## ordered LiHgTe0.5Se0.5 (C2/m)
HSE06 results
average volume per atom: 27 A^3/atom

## Cd5MgS4Te2 (P3m1)
PBEsol+D3 results
average volume per atom: 27 A^3/atom

## ordered Hf0.5Ti2.5In (Cmmm)
PBEsol results
ΔEf: -0.1 eV atom⁻¹

## barium aluminum niobate (Fm-3m)
r2SCAN+D3(BJ)-ATM results
average volume per atom: 13 A^3/atom

## Cs2BaMg2S4 (C2/m)
r2SCAN+D3(BJ)-ATM results
average volume per atom: 31 A^3/atom

## LaHg3Al (I4mm), on the lattice of LaZn3Al
r2SCAN results
lowest zone-center optical phonon frequency (negative if imaginary): 41.44 cm^-1

## Ti4Co3Cu (Pmmm)
r2SCAN results
remark: doubtful
maximum first-shell bond length around copper: 2.631 Å

## CsCo2P2 (I4/mmm)
LDA results
average DOS within approximately ±0.2 eV of the Fermi level: 0.526 states/eV per atom